{"formula": "NaAg3TiSe4", "sg": "P-43m, no. 215", "xc": "DFT (r2SCAN)", "directionally averaged hole effective mass (harmonic mean) [mₑ]": 0.624}
{"formula": "Pb2CaSnTe4", "sg": "P2/m", "xc": "DFT (PBEsol)", "remark": "doubtful", "directionally averaged hole effective mass (harmonic mean) [mₑ]": 0.075}
{"formula": "Cd2AlNO2", "sg": "Cmc21, no. 36", "xc": "hybrid DFT (HSE06)", "remark": "doubtful", "directionally averaged hole effective mass (harmonic mean) [mₑ]": 2.570}
{"formula": "Be2SSe", "sg": "I-42d", "xc": "MGGAC", "directionally averaged hole effective mass (harmonic mean) [mₑ]": 0.604}